Computed values

Within HSE12s, RhPt₂Zn (No. 123) is found to have a lowest q = 0 optical phonon frequency ν_opt (minus sign if imaginary) of 113.1 cm⁻¹.

NaScBi₂O₆ (No. 146) (-1.5% biaxial strain in the (0001) plane) was studied in r2SCAN, where its lowest q = 0 optical phonon frequency ν_opt (minus sign if imaginary) equals 109.7 cm⁻¹.

ordered Sn₀.₁₂₅Ge₀.₁₂₅Si₀.₇₅ (No. 25) (+3% shear strain between [010] and [001]) was studied in PBEsol, where its lowest q = 0 optical phonon frequency ν_opt (minus sign if imaginary) equals 68.16 cm⁻¹.

Within HSE06, CsAuF₆ (No. 166) (-1% biaxial strain in the (0001) plane) is found to have a lowest q = 0 optical phonon frequency ν_opt (minus sign if imaginary) of -26.29 cm⁻¹.

LiIrS₂ (No. 164) was studied in LDA, where its lowest q = 0 optical phonon frequency ν_opt (minus sign if imaginary) equals 171.7 cm⁻¹.

SrCaNBr (R-3m) (on the lattice of SrCaNI) was studied in r2SCAN, where its lowest q = 0 optical phonon frequency ν_opt (minus sign if imaginary) equals 36.21 cm⁻¹.

Within PBEsol, MgPt₂Si (No. 139) is found to have a lowest q = 0 optical phonon frequency ν_opt (minus sign if imaginary) of -40.20 cm⁻¹.

Within rVV10, ordered Hf₀.₅Zr₀.₅S₁.₅Te₀.₅ (No. 156) (+1.5% biaxial strain in the (0001) plane, other dimensions held) is found to have a lowest q = 0 optical phonon frequency ν_opt (minus sign if imaginary) of 23.19 cm⁻¹.

Within SevenNet-0 (machine-learned potential), LaAl₂Ge₂ (No. 164) is found to have a lowest q = 0 optical phonon frequency ν_opt (minus sign if imaginary) of 70.01 cm⁻¹.

Sc3NiIn2 (P4/mmm) was studied in PET-OMat-S (machine-learned potential), where its lowest q = 0 optical phonon frequency ν_opt (minus sign if imaginary) equals 72.24 cm⁻¹.

BaPtGa3 (I4mm) was studied in r2SCAN, where its lowest q = 0 optical phonon frequency ν_opt (minus sign if imaginary) equals 74.77 cm⁻¹.

SiO₂ (No. 182) (+0.8% uniaxial strain along [0001]) was studied in PET-OMAD-S (machine-learned potential), where its lowest q = 0 optical phonon frequency ν_opt (minus sign if imaginary) equals 17.74 cm⁻¹.

Within PET-OMAD-S (machine-learned potential), Si₅C₃ (No. 160) is found to have a lowest q = 0 optical phonon frequency ν_opt (minus sign if imaginary) of 104.7 cm⁻¹.

Within PBEsol, ordered In₀.₆Ga₀.₄As₀.₈Sb₀.₂ (No. 160) is found to have a lowest q = 0 optical phonon frequency ν_opt (minus sign if imaginary) of 27.33 cm⁻¹, a directionally averaged lattice thermal conductivity κ_L at room temperature of 6.504 W m-1 K-1, a lattice thermal conductivity perpendicular to the c axis at room temperature of 7.612 W m-1 K-1 and an isotopically pure lattice thermal conductivity κ_pure at room temperature, averaged over x, y and z of 6.532 W m-1 K-1.

Within PBEsol, Si5Ge (P3m1) is found to have a lowest q = 0 optical phonon frequency ν_opt (minus sign if imaginary) of 82.14 cm⁻¹.

Ti₂Pb (No. 194) was studied in HSE06, where its lowest q = 0 optical phonon frequency ν_opt (minus sign if imaginary) equals 62.78 cm⁻¹.

Within HSE06, CuAl₄InO₈ (No. 160) (on the lattice of CuAl4GaO8) is found to have a lowest q = 0 optical phonon frequency ν_opt (minus sign if imaginary) of 105.8 cm⁻¹.

Within PBEsol+D3(BJ), RbMg₄P₂As (No. 123) (+3.6% uniaxial strain along [100], other dimensions held) is found to have a lowest q = 0 optical phonon frequency ν_opt (minus sign if imaginary) of 45.12 cm⁻¹.

Al3B4N7 (R3m) was studied in PBEsol, where its lowest q = 0 optical phonon frequency ν_opt (minus sign if imaginary) equals 110.4 cm⁻¹, its ε_∞ (isotropic average) equals 4.889, its directionally averaged lattice thermal conductivity κ_L at room temperature equals 54.30 W m-1 K-1, its lattice thermal conductivity perpendicular to the c axis at room temperature equals 58.18 W m-1 K-1, its lattice thermal conductivity κ_L along c at room temperature equals 46.55 W m-1 K-1 and its isotopically pure lattice thermal conductivity κ_pure at room temperature, averaged over x, y and z equals 55.70 W m-1 K-1.

ZrHf₂Se₄Te₂ (No. 156) was studied in rVV10, where its lowest q = 0 optical phonon frequency ν_opt (minus sign if imaginary) equals 17.78 cm⁻¹.

Within PBEsol, RbSrCO₃F (No. 187) (+2% biaxial strain in the (10-10) plane) is found to have a lowest q = 0 optical phonon frequency ν_opt (minus sign if imaginary) of 73.96 cm⁻¹, an ε_∞ (isotropic average) of 2.419 and a mean long-wavelength refractive index of 1.555.

Within PBEsol, LaHfSbO₆ (No. 149) is found to have a lowest q = 0 optical phonon frequency ν_opt (minus sign if imaginary) of 92.16 cm⁻¹, an ε_∞ (isotropic average) of 4.186, a directionally averaged lattice thermal conductivity κ_L at room temperature of 5.466 W m-1 K-1, a lattice thermal conductivity perpendicular to the c axis at room temperature of 5.998 W m-1 K-1, a lattice thermal conductivity κ_L along c at room temperature of 4.402 W m-1 K-1 and an isotopically pure lattice thermal conductivity κ_pure at room temperature, averaged over x, y and z of 5.477 W m-1 K-1.

Within PET-OMat-S (machine-learned potential), La₄CuIn₃ (No. 25) is found to have a lowest q = 0 optical phonon frequency ν_opt (minus sign if imaginary) of 21.81 cm⁻¹.

Within AM05, CdTiN₂ (No. 166) is found to have a lowest q = 0 optical phonon frequency ν_opt (minus sign if imaginary) of -173.6 cm⁻¹.

WVC2 (Pmm2) was studied in MACE-MPA-0 (machine-learned potential), where its lowest q = 0 optical phonon frequency ν_opt (minus sign if imaginary) equals 175.1 cm⁻¹.

Ag₂O₃ (No. 43) (-2% biaxial strain in the (100) plane) was studied in MACE-MPA-0 (machine-learned potential), where its lowest q = 0 optical phonon frequency ν_opt (minus sign if imaginary) equals 77.51 cm⁻¹.

Within PET-OMat-S (machine-learned potential), MgLaMn₂Al (No. 119) (remark: doubtful: it relaxed to a cell whose proportions differ from the given one's by over 8%) is found to have a lowest q = 0 optical phonon frequency ν_opt (minus sign if imaginary) of 108.0 cm⁻¹.

Within BEEF-vdW, WVSi2 (P-6m2) is found to have a lowest q = 0 optical phonon frequency ν_opt (minus sign if imaginary) of 170.6 cm⁻¹.

Within PET-OMat-S (machine-learned potential), L12 Ni₃Pd is found to have a lowest q = 0 optical phonon frequency ν_opt (minus sign if imaginary) of 164.1 cm⁻¹.

cassiterite (SnO₂) (-0.8% uniaxial strain along [110]) was studied in HISS, where its lowest q = 0 optical phonon frequency ν_opt (minus sign if imaginary) equals 135.0 cm⁻¹.

ordered MgS₀.₂Se₀.₈ (No. 71) (at 8 GPa) was studied in PBEsol, where its lowest q = 0 optical phonon frequency ν_opt (minus sign if imaginary) equals 92.94 cm⁻¹, its directionally averaged lattice thermal conductivity κ_L at room temperature equals 13.86 W m-1 K-1 and its isotopically pure lattice thermal conductivity κ_pure at room temperature, averaged over x, y and z equals 14.37 W m-1 K-1.

SrSbBiO₆ (No. 149) (+3% uniaxial strain along [11-20]) was studied in r2SCAN, where its lowest q = 0 optical phonon frequency ν_opt (minus sign if imaginary) equals 109.7 cm⁻¹, its ε_∞ (isotropic average) equals 3.725 and its mean long-wavelength refractive index equals 1.930.